Calculated properties

Task: estimate the HISS+SOC result for the (100) surface of CaPtAuAl2 [P4/nmm] (8.6 Å film).
Answer: electron work function 3.9 eV